Computed values

## Ti2Mn8AlGa (P-4m2)
r2SCAN results
density of states within about 0.4 eV of the Fermi energy: 1.159 states/eV per atom
energy of mixing ΔE$_{mix}$ (reference states: TiMn$_4$Al and TiMn$_4$Ga, both in space group F$\bar{4}$3m): -0.646 meV per atom

## trigonal Sn$_4$S$_3$Se$_2$Te$_3$ (P3m1), neutral sulfur-on-tin antisite (site 2 of 4), 36-atom cell
r2SCAN+D3(BJ) results
density of states within about 0.4 eV of the Fermi energy: 0.179 states/eV per atom

## hexagonal Zr$_3$Ti$_3$CoS$_2$ (P$\bar{6}$2m)
HSE06 results
density of states within about 0.4 eV of the Fermi energy: 0.479 states/eV per atom
Voigt–Reuss–Hill shear modulus: 90.82 GPa
VRH Young's modulus: 227.7 GPa
C11: 253.7 GPa
C12: 84.67 GPa
C13: 112.7 GPa

## FeCo3B4 (Pm), Cu substituting for Co (site 3 of 3), 16.7% Cu
r2SCAN results
density of states within about 0.4 eV of the Fermi energy: 0.366 states/eV per atom
near-E$_F$ spin polarization: -7.86 %
M$_{tot}$ per cell: 1.909 Bohr magnetons
highest spin magnetic moment among all atomic sites: 1.537 Bohr magnetons

## monoclinic Hf$_2$Nb$_2$CN$_3$ (P2/m)
r2SCAN+SOC results
density of states within about 0.4 eV of the Fermi energy: 0.362 states/eV per atom

## La6Bi2AsTe3 (P-1), Pb substituting for Bi, 1 in 6
rev-vdW-DF2 results
density of states within about 0.4 eV of the Fermi energy: 0.392 states/eV per atom

## monoclinic LaPd$_8$Cu$_4$ (C2/m)
r2SCAN results
density of states within about 0.4 eV of the Fermi energy: 0.670 states/eV per atom

## BaPtSi3 (I4mm), Pd substituting for Pt, 1 in 5
r2SCAN+rVV10 results
density of states within about 0.4 eV of the Fermi energy: 0.310 states/eV per atom

## monoclinic Zr$_5$N$_5$O$_2$ (C2/m), neutral zirconium-site vacancy (next to 5 N and 2 O), 36-atom cell
r2SCAN+D3(BJ)-ATM results
density of states within about 0.4 eV of the Fermi energy: 0.149 states/eV per atom

## tetragonal TiNbSi$_2$As$_2$ (P4mm)
r2SCAN results
density of states within about 0.4 eV of the Fermi energy: 0.291 states/eV per atom

## tetragonal Mg$_2$PdNi (P4/mmm), substitutional cobalt on the nickel site, 12.5% Co
HSE06 results
density of states within about 0.4 eV of the Fermi energy: 0.309 states/eV per atom

## NiAs-type niobium monosulfide, substitutional nitrogen on the sulfur site, 1 in 18
rev-vdW-DF2 results
density of states within about 0.4 eV of the Fermi energy: 0.633 states/eV per atom